Calculated properties

1. monoclinic HfO2, N_O–N_O center, charge +1, spin 1/2, on the O site with 3 Hf at a mean 2.08 Å and the O site with 3 Hf at a mean 2.08 Å, about C1 symmetry, nucleus: Hf with 6 O at 2.06 to 2.27 Å and 1 N at 2.20 Å, 3.01 Å from the atom with the most spin: PBEsol on HSE06 geometries (remark: the isotropic part lacks core polarization) ¹⁷⁷Hf Fermi contact hyperfine interaction 90.9 MHz, axial part (A∥ − A_iso)/2 of the ¹⁷⁷Hf hyperfine tensor 6.22 MHz